* Ca₂Pd₃Sb₂ (C2/m): r²SCAN Drude plasma frequency 3.67 eV, v_F,rms 5.16 ×10⁵ m/s, ρ_0 × λ 20.8 ×10⁻¹⁶ Ω m², plasma frequency along the direction where it is lowest 2.31 eV, largest principal plasma frequency 4.72 eV, electrical resistivity times electron mean free path (ρ·λ) for transport along the best axis 14.1 ×10⁻¹⁶ Ω m²
* LaIr2B2 (Fddd): r²SCAN wavelength of the dip in R(λ) 690 nm, reflectivity at the dip 33 %
* BaGa4 (I4/mmm): r²SCAN shear modulus μ 37.1 GPa, elastic modulus 90.5 GPa, negative ratio of transverse to axial strain 0.22, density 6.18 g cm⁻³, bulk modulus B 53.8 GPa, universal elastic anisotropy index 0.27
* Sc₂RhSi₃ (P6₃/mmc): r²SCAN Drude plasma frequency 2.74 eV, v_F,rms 4.14 ×10⁵ m/s, ρ_0 × λ 29.2 ×10⁻¹⁶ Ω m², plasma frequency along the direction where it is lowest 2.69 eV, largest principal plasma frequency 2.82 eV, electrical resistivity times electron mean free path (ρ·λ) for transport along the best axis 25.6 ×10⁻¹⁶ Ω m²
* ordered Ba₀.₃₇₅Sr₀.₆₂₅ (Cmmm): r²SCAN first-neighbor distance r(Sr–Sr) 4.35 angstrom, shortest Ba–Sr bond length 4.37 angstrom
* U₂Ir₃Si₅ (Ibam): r²SCAN formation energy -0.9 eV/atom
* Rb₃Co₂F₇ (I4/mmm): r2SCAN+U formation energy -2.7 eV/atom
* Rb2KCmF6 (P21/c): r²SCAN K NQCC (absolute value) 1.12 MHz, highest K NQR frequency 0.569 MHz
* C₈H₁₃ClN₂O₄Pd (P2₁/m): r2SCAN+rVV10 formation energy -0.1 eV/atom
* Y₂VNi₉ (P4/mmm): r²SCAN principal EFG component V_zz at the Y site -0.86 ×10²¹ V/m², electric field gradient asymmetry η at the yttrium nucleus 0.00, principal EFG component V_zz at the V site -1.30 ×10²¹ V/m², electric field gradient asymmetry η at the vanadium nucleus 0.00, V NQCC (absolute value) 1.64 MHz, highest V NQR frequency 0.350 MHz
* Pa₂CmO₆ (P-3m1): r²SCAN unsigned on-site spin magnetic moment (Pa, w/ SOC) 0.29 Bohr magnetons, Cm spin moment magnitude (with SOC) 6.29 Bohr magnetons, net spin magnetisation including spin-orbit coupling 0.79 μB per formula unit
* LiLuCu₂As₂ (P-3m1): r²SCAN arsenic 4s band centre (filled states only, Fermi level at zero) -12.25 eV, number of 4p electrons per arsenic atom in filled states 4.2, arsenic 4p band centre (filled states only, Fermi level at zero) -4.17 eV